Simulation summary

Cs6OPo2 (P-3m1, no. 164) / r2SCAN+D3(BJ)-ATM (remark: without LO-TO splitting) / maximum zone-center phonon frequency (no LO-TO splitting) 218 1/cm
Sc2CuAgSe4 (I-42m, no. 121), uniaxial strain ∥ [001]: +0.75% / mBJ / computed minimum direct band gap 1.608 eV
AlFe3Ge2 (Cmmm, no. 65) / SevenNet-l3i5 (machine-learned potential) / highest zone-center phonon frequency of the computed cell 284.7 1/cm
NbZnLaCaO6 (P1, no. 1) / GGA-PBEsol / computed minimum direct band gap 3.225 eV
SnGeBi2Te5 (R3m, no. 160) / HSE / computed minimum direct band gap 0.449 eV
montroydite (HgO), +1.12% [100]/[001] shear strain / vdW-DF-cx (remark: doubtful: it relaxed to a cell whose proportions differ from the given one's by over 8%) / strain energy Es 0.133 meV/atom / shearing stress (τ) 0.256 GPa
IrBaLiH6 (F-43m, no. 216) / r²SCAN (remark: without LO-TO splitting) / maximum zone-center phonon frequency (no LO-TO splitting) 2047 1/cm
TiSiC2 (P-4m2, no. 115), uniaxial strain ∥ [110]: -1.5% / HSE / computed minimum direct band gap 1.610 eV
AgPtTi6 (Pm-3, no. 200) / r²SCAN / room-temperature resistivity 62.7 μΩ-cm
CoTaGe (P4/nmm, no. 129) / GGA-PBEsol / D(E) averaged from about 0.2 eV below to about 0.2 eV above EF 0.424 states/eV per atom / Hill-averaged shear modulus GH 97.73 GPa / VRH Young's modulus 255.8 GPa / C11 309.9 GPa / C12 167.6 GPa / C13 161.5 GPa
LaBS3 (C2/m, no. 12) / r²SCAN (remark: without LO-TO splitting) / maximum zone-center phonon frequency (no LO-TO splitting) 691 1/cm
Ir2Zn3 (P-3m1) / HSE (remark: without LO-TO splitting) / maximum zone-center phonon frequency (no LO-TO splitting) 258 1/cm
ZnMg4S5 (R3m, no. 160) / optB88-vdW / conduction-band effective mass 0.24 m_0
KNaTl2I4 (P2/m) / GGA-PBEsol / directional harmonic mean hole mass ⟨1/mh*⟩⁻¹ 0.750 m_0 / Hill-averaged shear modulus GH 6.82 GPa / VRH Young's modulus 17.90 GPa / νH 0.312 / isotropic aggregate VP 2.208 km/s
Au4H4SeS3 (Cm) / HSE06+D3(BJ) / computed energy band gap 2.46 eV
Al2GaP2As (I-4m2, no. 119) / PBEsol+D3 / lowest optical phonon frequency at Γ (imaginary shown as negative) 89.39 1/cm
TiHgCu2SSe3 (Cm, no. 8) / CAM-B3LYP / computed minimum direct band gap 3.872 eV
InAg2Ta (F-43m, no. 216) / r²SCAN / theoretical density 11.53 g/cm³ / mean nearest-neighbour distance 2.882 angstrom / cell length a 6.655 angstrom / average nearest-neighbor distance at the 8-coordinate Ta site 2.882 angstrom
ScIn2AlN4 (R-3m) / GGA-PBEsol / computed energy band gap 1.71 eV
Zn2Ir4NbHf (P4/mmm, no. 123) / HISS / computed energy band gap 0.00 eV
Ti2YN3 (P-3m1, no. 164), fixed YZr2N3 cell / GGA-PBEsol / ρλ product along [001] 22.56 10⁻¹⁶ Ω m²
CoZnTi4N2 (Amm2, no. 38), +2.4% (010) biaxial strain, out-of-plane dimension fixed / r²SCAN (remark: without LO-TO splitting) / maximum zone-center phonon frequency (no LO-TO splitting) 596 1/cm
PbSn4S2Se3 (Imm2, no. 44), at p = 3 GPa / HSE / atomic volume 25.2 Å^3/atom
TaHfSi2O7 (C2, no. 5) / r²SCAN / lowest optical phonon frequency at Γ (imaginary shown as negative) 130.1 1/cm
Al3Pt2 (I4/mmm, no. 139) / BEEF-vdW / computed energy band gap 0.00 eV
V4TaZr3Ge4 (I4mm, no. 107) / PET-MAD-S 1.6 (machine-learned potential) / atomic volume 16.4 Å^3/atom
RuMgO4Cl (C2/m, no. 12) / r²SCAN / theoretical density 3.079 g/cm³ / mean nearest-neighbour distance 1.870 angstrom / b lattice parameter 6.949 angstrom / unit cell dimension c 8.919 angstrom / average distance d_avg from Cl to the 2 nearest atoms 2.413 angstrom
Cu3Au-type Ir3Ti, -1% (001) biaxial strain / r²SCAN (remark: without LO-TO splitting) / maximum zone-center phonon frequency (no LO-TO splitting) 218 1/cm
V2TiMoS8 (Pmm2) / r2SCAN+D3(BJ) / heat of formation -1.14 eV per atom
CdSc2ZrO (P4/mmm) / MACE-MPA-0 (machine-learned potential) / heat of formation -1.36 eV per atom
PdKCsO2 (C2/m, no. 12) / r²SCAN (remark: without LO-TO splitting) / maximum zone-center phonon frequency (no LO-TO splitting) 511 1/cm
GaBa5 (P4/mmm, no. 123) / GGA-PBEsol / D(E) averaged from about 0.4 eV below to about 0.4 eV above EF 1.370 states/eV per atom